Simulation summary

compound & space group & functional & result \\
\hline
Na₂Li₃(N₃)₅ & C2/m & r²SCAN & heat of formation -0.1 eV/atom \\
RbVP2S7 & C2 & r²SCAN & heat of formation -0.8 eV/atom \\
CaFeOSe & Cmc2₁ & r²SCAN & mass per unit volume 4.22 g cm⁻³; decomposition energy ΔEd (compound minus competing phases) 45 meV per atom; cohesive energy 4.86 eV/atom \\
LiBe₂P₂N₅ & Cmc2₁ & r²SCAN & mass per unit volume 3.15 g cm⁻³; decomposition energy ΔEd (compound minus competing phases) 29 meV per atom; cohesive energy 5.05 eV/atom \\